First-principles data

At the harmonic transition-state theory on optB88-vdW//rev-vdW-DF2 level, the elementary step cyclo[CCHCH₂CHCHCHCHCH]* + O* -> cyclo[CCCH₂CHCHCHCHCH]* + OH* on the Rh(100) surface (remark: the same calculation in rev-vdW-DF2 missed its lab check on barriers) shows a log10 of the forward rate constant in s⁻¹ (200 °C, per site at unit coverages) of 1.4, a log10 of the forward rate constant in s⁻¹ (300 °C, per site at unit coverages) of 3.3, a log10 of the forward rate constant in s⁻¹ (400 °C, per site at unit coverages) of 4.7 and a log10 of the backward rate constant in s⁻¹ (300 °C, per site at unit coverages) of 2.1.

According to harmonic transition-state theory on optB88-vdW//rev-vdW-DF2, IrF₄* → IrF₃* + F* on Ir(100) (remark: the same calculation in rev-vdW-DF2 missed its lab check on barriers) has a log10 of the forward rate constant in s⁻¹ (200 °C) of 9.4, a log10 of the forward rate constant in s⁻¹ (300 °C) of 10.1, a log10 of the forward rate constant in s⁻¹ (400 °C) of 10.5 and a log10 of the backward rate constant in s⁻¹ (300 °C, per site at unit coverages) of 4.4.